DFT results

H interstitial in amorphous InGaZnO4 (cooling rate 3 K/ps) (S1 (168-atom structural model)) was studied in HSE06 (relaxed in HSE06) + transition-state theory with r2SCAN prefactors (remark: a learned potential made the glass; the activation energy is too high, to judge by measurements; corrected for the glass's own relaxation), where its log10 D (cm²/s) at 100 °C, q = +1 equals -19.1, its log10 D (cm²/s) at 200 °C, q = +1 equals -15.2, its log10 D (cm²/s) at 300 °C, q = +1 equals -12.6 and its log10 D (cm²/s) at 400 °C, q = +1 equals -10.8.